Calculated properties

low-density a-InGaZnO₄ model with ρ = 4.75 g·cm⁻³, O atom (bonded to 2 In, 1 Ga and 1 Zn; 3.88 Å from the defect) at interstitial H (charge +1; as a hydroxyl; nearest metals In at 2.7 Å, In at 2.8 Å, Zn at 2.9 Å, In at 3.2 Å and In at 3.6 Å)
functional: LAK on r2SCAN geometries
remark: such values missed their lab check; a learned potential made the glass; includes a lasting rearrangement of the glass
oxygen-17 quadrupolar coupling C_Q: -2.86 MHz